Calculated properties

[r2SCAN ΔSCF] baddeleyite (O2Zr), N interstitial defect (N_i), charge +1, atom: Zr with 7 O at 2.07 to 2.33 Å and 1 N at 2.47 Å, 2.5 Å from the defect (remark: such values missed their lab check, which had only other elements): Zr 3d core-level shift (CLS) referenced to the ideal bulk crystal = 0.10 eV, Zr 3d initial-state CLS vs. defect-free bulk = 0.19 eV, screening contribution to the Zr 3d binding-energy shift with respect to the pristine crystal = -0.09 eV
[PBEsol ΔSCF on HSE06 geometries] amorphous ZrO2 on amorphous Al2O3, Zr atom (bonded to 6 O at 1.99 to 2.61 Å; 2.2 Å from the defect's centre; 0.6 Å into the amorphous ZrO2 from the interface) at an O vacancy (charge +2; 0.3 Å into the amorphous Al2O3 from the interface) in a stack (remark: atoms' shifts narrowly missed their lab check; one small model of the interface; includes a wider rearrangement of the stack; atoms move off their sites; the defect has rebonded away from its first site; not converged with the cell's size): Zr 3d CLS vs. mean BE inside defect-free a-ZrO2 = 0.53 eV, initial-state (IS) core-level shift ΔE_IS of Zr 3d, with the mean binding energy inside the defect-free amorphous ZrO2 taken as zero = 0.38 eV
[PBEsol ΔSCF on r2SCAN geometries] HfO4Zr (space group Pc, monoclinic), La substitutional on Zr (La_Zr), polar orthorhombic phase, Hf and Zr in alternate (001) planes, charge -1, atom: Zr with 7 O at 1.98 to 2.30 Å, 3.8 Å from the defect (remark: such values missed their lab check, which had only other elements): Zr 3d core-level shift (CLS) referenced to the ideal bulk crystal = -0.27 eV
[HSE06 ΔSCF] orthorhombic Hf0.5Zr0.5O2(100) slab supported on non-crystalline SiO2, Zr atom (bonded to 6 O at 1.97 to 2.25 Å; 2.4 Å from the defect's centre; 1.1 Å into the orthorhombic Hf0.5Zr0.5O2 from the interface) at an O vacancy (charge +2; 0.3 Å into the orthorhombic Hf0.5Zr0.5O2 from the interface) in a stack (remark: atoms' shifts narrowly missed their lab check; one small model of the interface; the alloy is an ordered stand-in; includes a wider rearrangement of the stack; atoms move off their sites; the defect has rebonded away from its first site): core-level Zr 3d binding-energy shift (relative to the mean line inside the orthorhombic Hf0.5Zr0.5O2 without the defect) = 0.54 eV
[r2SCAN ΔSCF] O4SiZr (space group I41/amd, tetragonal), Al substitutional on Si (Al_Si), charge -1, atom: Zr with 8 O at 2.14 to 2.30 Å, 3.0 Å from the defect (remark: such values missed their lab check, which had only other elements): Zr 3d core-level shift (CLS) referenced to the ideal bulk crystal = -0.47 eV, Zr 3d initial-state CLS vs. defect-free bulk = -0.47 eV, screening contribution to the Zr 3d binding-energy shift with respect to the pristine crystal = 0.00 eV